Crystal & Space group & Functional & Result \\
\hline
tetragonal intermetallic PdPt3Zn4 & #139 & DFT (r2SCAN) & formation energy -0.63 eV per atom \\
eta carbide (Fe2C) & - & DFT (r2SCAN) & interband ε2 (3 eV) 17; interband ε2 (5 eV) 8.2 \\
K3BN2 & R-3c & r2SCAN shifted to the HSE06 gap & refractive index at 589 nm (across c) 1.77; refractive index at 589 nm (along c) 1.96 \\
LaY2P3 & P-3m1 & DFT (r2SCAN) & field gradient Vzz (La) -0.84 ×10²¹ V/m²; field gradient's asymmetry (La) 0.00; quadrupole coupling size (La) 4.19 MHz; highest NQR line (La) 0.898 MHz; field gradient Vzz (Y) 0.10 ×10²¹ V/m²; field gradient's asymmetry (Y) 0.00 \\
TiWO4 & P2/m & r2SCAN+U & volume 11.0 Å³ per atom \\
tetragonal Ge2La2NSc2 & #139 & DFT (r2SCAN) & shear modulus 58.0 GPa; Young's modulus 141 GPa; Poisson ratio 0.22; density 5.65 g/cm³; hydrostatic bulk modulus 82.9 GPa; universal anisotropy index 0.51 \\
monoclinic silver titanium sulfide AgTi4S8 & #12 & DFT (r2SCAN) & reflectance (450 nm) 26 %; reflectance (550 nm) 38 %; reflectance (633 nm) 33 %; reflectance (650 nm) 34 % \\
Y2Ir4AlGe3 & P-4m2 & DFT (r2SCAN) & states at the Fermi level per eV per atom of its element (Y 4d) 0.82; states at the Fermi level per eV per atom of its element (Ir 5d) 0.51; states at the Fermi level per eV per atom of its element (Al 3p) 0.53; states at the Fermi level per eV per atom of its element (Ge 4s) 0.034; states at the Fermi level per eV per atom of its element (Ge 4p) 0.42 \\